Q: What does r2SCAN+rVV10 give for K6Mg5(CO3)8 (space group R-3m)?
A: The mean atomic volume is 11.6 Å3/atom.

Q: What does DFT (r2SCAN) give for LuUO4 (space group I4_1/amd)?
A: The mass density is 10.71 g/cm3 and the cohesive energy (E_coh) is 7.25 eV per atom.

Task: estimate the r2SCAN+U result for Li3CrF6 (space group R3) (remark: the magnetic order is undecided).
Answer: maximum magnetic moment on an individual atom 2.41 μB, net magnetization 0.36 T and energy of the lowest non-ferromagnetic order relative to the ferromagnetic state 0.0 meV per magnetic atom

Task: estimate the hybrid DFT (HSE06) result for sodium bismuth titanate (NaBiTi2O6) (space group R-3).
Answer: computed VBM–CBM gap 4.18 eV
As measured, Na0.5Bi0.5TiO3 (alloy, R3c) has an optical gap of 3.03 eV (ceramic, UV-visible).